First-principles data

crystal; case; functional; internuclear distance of the carbon-hydrogen bond [angstrom]; smallest bond length d(C–C) [angstrom]; longest C–C bond length [angstrom]; internuclear distance of the carbon-strontium bond [angstrom]; height above the topmost non-hydrogen atom of the adsorbate-free surface [angstrom]
(101) surface of α-cristobalite SiO₂ with a single-silanol density of 4.9 nm⁻²; "C atom (bonded to H, 2 C and Sr; one of 10 alike) of intact adsorbed SrCp2, coverage 0.61 per nm²"; r2SCAN+rVV10; 1.08; 1.41; 1.42; 2.84; 1.6